Calculated properties

cotunnite-type barium bromide by DFT (r2SCAN) → cohesive energy 4.11 eV per atom; vs experimental value: cohesive energy 275.8 kcal/mol
PtLa (Cmcm) by r2SCAN+rVV10 → cohesive energy 6.41 eV per atom
BeBr2 (Ibam), on the r2SCAN+rVV10 structure by RPA → cohesive energy 3.07 eV per atom; vs experimental value: cohesive energy 208.2 kcal/mol (298 K)
cotunnite-type SnCl2 (Pnma), on the r2SCAN+rVV10 structure by RPA → cohesive energy 3.00 eV per atom; vs experimental value: cohesive energy 3.13 eV per atom (heats of formation)